Computed values

AlZnScO4 (R3m)
functional: DFT (PBE)
remark: doubtful
mh* (harmonic average over directions): 1.931 m_0

BiSbTeSe2 (R3m)
functional: DFT-LDA
remark: doubtful: the gap is so narrow that the bands may be inverted
mh* (harmonic average over directions): 0.129 m_0

SnBaF4 (P4/nmm), sheet, 2 layers thick
functional: PBE+D3
remark: doubtful
mh* (harmonic average over directions): 2.165 m_0

Ge3SnSi2N8 (C2)
functional: DFT (PBEsol)
remark: doubtful
mh* (harmonic average over directions): 1.347 m_0

BiBr3 (C2/m), sheet, 2 layers
functional: PBEsol+D3(BJ)
remark: doubtful
mh* (harmonic average over directions): 3.958 m_0

SnAlScPbO6 (R3)
functional: DFT (PBEsol)
mh* (harmonic average over directions): 1.796 m_0
E_mix (ref. PbAl2SnO6 and PbSc2SnO6, both R3): -11.41 meV/atom

In2GaScO6 (R3)
functional: DFT-LDA
remark: doubtful
mh* (harmonic average over directions): 1.934 m_0

Mn3MgCaO8 (Cm)
functional: DFT (PBEsol)
remark: doubtful
mh* (harmonic average over directions): 5.236 m_0